Simulation summary

formula, symmetry, functional, result
cesium silver rhodium fluoride CsAg2RhF6, "R-3, no. 148", PET-MAD-S 1.6+D3(BJ) (machine-learned potential), shear modulus (Hill average) 8.83 GPa; Young's modulus (Hill average) 24.69 GPa; elastic constant C11 73.27 GPa; elastic constant C12 56.18 GPa; elastic constant C13 31.15 GPa; elastic constant C33 34.26 GPa
Ti-Mo compound Ti3Mo4, "R3m, no. 160", MACE-MPA-0 (machine-learned potential), shear modulus (Hill average) 58.45 GPa; Young's modulus (Hill average) 158.6 GPa; elastic constant C11 260.7 GPa; elastic constant C12 138.4 GPa; elastic constant C13 152.6 GPa; elastic constant C33 247.6 GPa
gallium aluminum sulfide GaAlS3, "Cc, no. 9", PET-OMAD-S (machine-learned potential), shear modulus (Hill average) 25.24 GPa; Young's modulus (Hill average) 60.22 GPa; Poisson's ratio (Hill average) 0.193; longitudinal speed of sound in a polycrystal 4.696 km/s; transverse speed of sound in a polycrystal 2.897 km/s; elastic Debye temperature 343.2 K
CsCl-type SrCd, -, PET-OMAD-S (machine-learned potential), shear modulus (Hill average) 17.26 GPa; Young's modulus (Hill average) 43.01 GPa; elastic constant C11 43.77 GPa; elastic constant C12 20.42 GPa; elastic constant C44 22.43 GPa; Poisson's ratio (Hill average) 0.246
Hf-Ga-Pb compound Hf4GaPb, "I422, no. 97", MACE-MPA-0 (machine-learned potential), shear modulus (Hill average) 46.26 GPa; Young's modulus (Hill average) 121.8 GPa; elastic constant C11 163.9 GPa; elastic constant C12 110.8 GPa; elastic constant C13 69.49 GPa; elastic constant C33 171.8 GPa
barium zirconium tin oxide Ba2ZrSnO6, "P4/mmm, no. 123", PBEsol, shear modulus (Hill average) 96.78 GPa; Young's modulus (Hill average) 241.1 GPa; elastic constant C11 302.5 GPa; elastic constant C12 82.68 GPa; elastic constant C13 85.39 GPa
AlB4N5, "I-4m2, no. 119", PET-MAD-S 1.6 (machine-learned potential), shear modulus (Hill average) 273.9 GPa; Young's modulus (Hill average) 637.9 GPa; elastic constant C11 748.5 GPa; elastic constant C12 18.54 GPa; elastic constant C13 167.4 GPa; elastic constant C33 651.9 GPa
lead germanide PbGe9, "R3m, no. 160", MACE-MPA-0 (machine-learned potential), shear modulus (Hill average) 30.35 GPa; Young's modulus (Hill average) 78.45 GPa; elastic constant C11 109.2 GPa; elastic constant C12 41.39 GPa; elastic constant C13 37.31 GPa; elastic constant C33 115.9 GPa